- Ti5Ta (Amm2, No. 38): DFT-PBEsol energy of formation 0.06 eV/atom
- Sn4NO (I41md, No. 109): DFT-PBEsol energy of formation 0.03 eV/atom
- Cd5SSe3Te (I4mm, No. 107): mBEEF (remark: doubtful: it includes the strain energy of another functional's geometry) energy of formation -0.45 eV/atom
- Ag2NiSnS4 (I-4, No. 82): DFT (LDA) (remark: doubtful: it includes the strain energy of another functional's geometry) energy of formation -0.30 eV/atom
- Hf4MoN3 (P63/mmc, No. 194): DFT-PBEsol energy of formation -1.41 eV/atom
- Ta3VIr2 (Fmm2, No. 42): DFT-HSE06 energy of formation -0.44 eV/atom
- Fr3Cs2AgSbP (R3m, No. 160): PET-MAD-S 1.6 (machine-learned potential) energy of formation -0.39 eV/atom
- MnFe2Al3 (P4/mmm, No. 123): SevenNet-l3i5 (machine-learned potential) energy of formation -0.38 eV/atom
- cubic CaCrO3: r2SCAN+rVV10 (remark: not the ground state) energy of formation -2.69 eV/atom
- Fe2Co3Sn (P-3m1, No. 164): MACE-MPA-0 (machine-learned potential) energy of formation -0.02 eV/atom
- Ga2Al4Sb3As3 (P3m1, No. 156): DFT (LDA) energy of formation -0.25 eV/atom
- ScAl6BP8 (P3m1, No. 156): DFT-PBEsol energy of formation -0.46 eV/atom